PET-OMat-S (machine-learned potential) run on N3Ti2V (No. 139) finished: lowest optical phonon at the zone centre (negative if imaginary) = 156.3 cm⁻¹
PBE run on (1 1 0) IrNiSi2 surface (No. 26), 8.7 Å film finished: surface energy = 1.56 J/m2
LDA run on (11-20) wurtzite aluminum phosphide surface (No. 186), 7.8 Å film finished: ionization energy = 5.82 eV
PBE run on BrClCu2Te4, 2D sheet finished: electron affinity = 4.27 eV
MS2 run on CdNi4O8Zn (No. 119) (remark: doubtful: it includes the strain energy of another functional's geometry) finished: formation energy = -1.17 eV/atom
PW91 run on Pd4Te5S3 (R3) finished: density of states within about 0.4 eV of the Fermi level = 0.571 states/eV per atom
r2SCAN run on (0 1 0) CN2NbTi2 surface (No. 44), 6.4 Å film finished: calculated band gap = 0.00 eV
AM05 run on Cu2ZnSnS4 (I-4) (remark: doubtful: the result may have an error that comes from the set-up or the analysis) finished: calculated widest gap near the Fermi level = 0.301 eV
RPBE run on ZnO (F-43m), (110) surface, 4.9 Å film finished: ionization energy = 5.70 eV; vs measured: ZnO (P63mc): ionisation energy = 8 eV (approximate)
PBEsol run on TaW2, (10-10)-oriented film, about 8 Å thick ({211} on the underlying cubic axes), with Nb for the outermost W finished: calculated band gap = 0.00 eV
PBE run on (1 1 0) CsCl-type RuSi surface, 8.2 Å film finished: density of states within about 0.2 eV of the Fermi level = 0.431 states/eV per atom
MACE-MPA-0 (machine-learned potential) run on (1 1 0) NbRu2Ti surface (No. 123), 4.4 Å film finished: surface energy = 2.12 J/m2
PBE run on Al4AsGaP4 (No. 8) (remark: without LO-TO splitting) finished: highest zone-center phonon frequency = 428 cm-1
GFN1-xTB (tight binding) run on CSi3 (No. 156), P(C), 25% P finished: density of states within about 0.4 eV of the Fermi level = 0.176 states/eV per atom
HSEsol run on ordered AlSe0.25S0.75 (No. 156), Cl(Se), 1 in 4 (remark: doubtful) finished: calculated widest gap near the Fermi level = 1.215 eV, net spin moment of the cell = 0.500 μB, largest spin moment on one atom = 0.010 μB
r2SCAN+rVV10 run on S2SeSn2Te (No. 156), Bi(Sn) (next to 3 Se and 3 Te), under -0.75% of biaxial strain in the (0001) plane (on the ordered crystal's own axes), 25% Bi finished: density of states within about 0.4 eV of the Fermi level = 0.269 states/eV per atom
PBEsol run on Mg2GeSiO6 (R3), neutral Ge vacancy, 40-atom cell, from the pure elements finished: formation energy = 10.77 eV
r2SCAN run on GeMg2O6Sn (No. 146) finished: formation energy = -2.36 eV/atom
HSE06@PBE run on (1 1 0) aluminum antimonide surface, 8.8 Å film finished: electron affinity = 3.81 eV; vs measured: electron affinity = 3.6 eV (single crystal, (110) face, 300 K)
PBE+D3(BJ) run on (1 1 0) As2GaLiNa2 surface (No. 64), 13.9 Å film finished: calculated band gap = 0.71 eV
PBE run on InSn (No. 194) (remark: doubtful) finished: density of states within about 0.2 eV of the Fermi level = 0.588 states/eV per atom, mean Fermi velocity = 10.21 10⁵ m/s
PBEsol run on Si2Sn (No. 22), Bi(Sn), under +1.6% of biaxial strain in the (110) plane, 25% Bi finished: lattice constant a = 5.769 Å, lattice constant b = 5.892 Å, lattice constant c = 17.71 Å, mean distance from the doped site to its 4 nearest neighbours = 2.704 Å, change in volume per atom = 0.897 %
r2SCAN run on B2 CoFe (Pm-3m) finished: net magnetic moment = 2.38 μB/atom; vs measured: saturation moment per atom = 2.5 μB (0 K)
LDA run on NiAs-type SnCu (P63/mmc), (10-10) surface, 14.3 Å film (remark: doubtful: it includes the strain energy of another functional's geometry) finished: surface energy = 1.02 J/m2
PBEsol run on Ge2Si5 (No. 160), V(Si) (q = 0) (site 1 of 10), 42-atom cell finished: calculated gap between filled and empty levels = 0.000 eV
LDA (VWN) run on Au3Pd, (111)-oriented film, about 9 Å thick, with Fe for the outermost Au finished: spin polarisation near the Fermi level = -51.50 %, largest spin moment on one atom = 2.886 μB
PBEsol run on ordered CuCl0.75Br0.25 (No. 156) finished: lattice constant a = 3.788 Å, lattice constant c = 12.57 Å
PBEsol run on (0 1 0) CaHfSi2 surface (No. 38), 6.0 Å film finished: density of states at the Fermi level = 0.828 states/eV per atom
SCAN run on Al3NO3 (No. 166), V(Al) (q = 0) (next to 1 N and 3 O), 28-atom cell finished: net spin moment of the cell = 3 μB, largest spin moment on one atom = 0.709 μB
HSEsol run on HfO8Ti2V (No. 6) finished: calculated band gap = 2.58 eV
PBEsol run on (0 1 0) AlGaInSb3 surface (No. 8), 6.6 Å film finished: electron affinity = 4.72 eV
PBE+D3(BJ) run on Cu5S4Te2Zn (No. 156), P(S) (site 3 of 4), 8.33% P (remark: doubtful) finished: lattice constant c = 18.72 Å